Calculated properties

* AlLiSi2O6 (space group C222), neutral vacant O site (2-fold site), 40-atom simulation cell: DD-r²SCANH theoretical widest gap near the Fermi level 8.412 eV, theoretical gap between filled and empty levels 8.412 eV
* La2NiTiO6 (space group R-3), (11-20) surface, 8.3 Å film: DFT (PBEsol) (remark: not the ground state) largest spin moment on one atom 1.511 μB
* MgBa2P2 (space group Cmc21), (100) facet, film thickness 4.4 Å: HISS electron affinity 1.12 eV
* InTa4 (space group C2/m), (100) facet, film thickness 6.8 Å: r2SCAN meta-GGA (remark: doubtful: the cells may differ in a second way, such as a distortion that only some of them made, so their differences needn't come from the stated change) work function 3.74 eV
* IrFe3Si4 (space group R3), neutral vacant Si site (next to 5 Fe, 2 Ir and 6 Si), 32-atom simulation cell: DFT (PBEsol) density of states within about 0.4 eV of the Fermi level 0.768 states/eV per atom, spin polarisation near the Fermi level -0.25 %, net spin moment of the cell 4.522 μB, largest spin moment on one atom 1.393 μB
* PtAu3, (11-20) film, about 7 Å thick ({110} on the underlying cubic axes), with Pd for the outermost Au: vdW-DF3-opt1 density of states within about 0.2 eV of the Fermi level 1.032 states/eV per atom
* SnGe6Se3Te4 (space group Cm), neutral vacant Te site (site 1 of 4), 42-atom cell, chemical potentials of the pure elements: PET-OMat-S (machine-learned potential) (remark: doubtful: it includes the strain energy of another functional's geometry) formation energy 2.03 eV
* CsBaIrH6 (space group F-43m): DFT (PBEsol) lowest optical phonon at the zone centre (negative if imaginary) 70.53 cm⁻¹
* TaTiMg (space group P4/nmm): r2SCAN meta-GGA density of states within about 0.2 eV of the Fermi level 0.821 states/eV per atom
* ordered FePd6Zn0.5Hg0.5 (space group I4/mmm): PET-OMat-S (machine-learned potential) transverse speed of sound in a polycrystal 2.021 km/s, elastic Debye temperature 273.1 K
* VMnSb2O8 (space group Cmmm), (010) facet, film thickness 9.8 Å: DFT (PBEsol) net magnetic moment 0.48 μB/atom
* CaMg2Cu2 (space group Cmc21), (010) surface, 9.0 Å film: DFT (PBEsol) work function 3.36 eV
* WV3 (space group P4/mmm), Mo replacing W, substitution level 1/8: r²SCAN-L (remark: doubtful: it includes the strain energy of another functional's geometry) substitution energy -0.10 eV
* Co3Fe4, thin (001)-oriented layer, approx. thickness: 10 Å, orientation: {100} (parent cubic basis), substitution: Ru for outermost Fe: DFT (PBEsol) mean distance to the nearest neighbour 2.444 Å, height between the outermost atoms 8.654 Å, distance from a replaced site to the nearest atom of the rest of the film 2.490 Å
* InAg2Au2 (space group R3m): AM05 density of states within about 0.4 eV of the Fermi level 0.317 states/eV per atom
* cotunnite hafnium oxide (space group Pnma), Li replacing Hf, substitution level 1/8: BEEF-vdW theoretical widest gap near the Fermi level 3.626 eV, theoretical gap between filled and empty levels 0.000 eV; vs measured: undoped HfO2 (phase not stated): band gap = 5.65 eV (300 K)